Mg₃B₄O in P-3m1 (spin-orbit: if heavy) was studied in anisotropic Eliashberg theory in r2SCAN, where its anisotropic Eliashberg T_c (r2SCAN, with any spin-orbit correction) equals 33.9 K. CuIn₂S₄ in Fd-3m (spin-orbit: if heavy) was studied in anisotropic Eliashberg theory in r2SCAN, where its anisotropic Eliashberg T_c (r2SCAN, with any spin-orbit correction) equals 0.0 K. Within anisotropic Eliashberg theory in r2SCAN, YSc₂Zr₂N₅ in C2/m is found to have an anisotropic Eliashberg T_c (r2SCAN, with any spin-orbit correction) of 1.3 K. ScTc₂ in Fd-3m (spin-orbit: if heavy) was studied in anisotropic Eliashberg theory in r2SCAN, where its anisotropic Eliashberg T_c (r2SCAN, with any spin-orbit correction) equals 13.6 K. VB₃ in R-3m (spin-orbit: if heavy) was studied in anisotropic Eliashberg theory in r2SCAN, where its anisotropic Eliashberg T_c (r2SCAN, with any spin-orbit correction) equals 4.8 K. Ti2MoZn in Fm-3m (spin-orbit: if heavy) was studied in anisotropic Eliashberg theory in r2SCAN, where its anisotropic Eliashberg T_c (r2SCAN, with any spin-orbit correction) equals 8.0 K. Rb₂BaCu in P-3m1 (spin-orbit: if heavy) was studied in anisotropic Eliashberg theory in r2SCAN, where its anisotropic Eliashberg T_c (r2SCAN, with any spin-orbit correction) equals 0.0 K. Within anisotropic Eliashberg theory in r2SCAN, MgAgB in P-3m1 (spin-orbit: if heavy) is found to have an anisotropic Eliashberg T_c (r2SCAN, with any spin-orbit correction) of 32.3 K.